DFT results

According to WC, LiZnAsO4 in I-4, #82 (in the LiZnPO4 lattice) has a calculated band gap of 3.33 eV.
At the DFT (PBEsol) level, Al2B3P4Sb in R3m, #160 shows a calculated band gap of 0.32 eV.
At the DSH level, Ga2S2Te in I41md shows a calculated band gap of 3.54 eV.
According to HSE06 hybrid DFT, In3P2As in C222, #21 has a calculated band gap of 1.01 eV.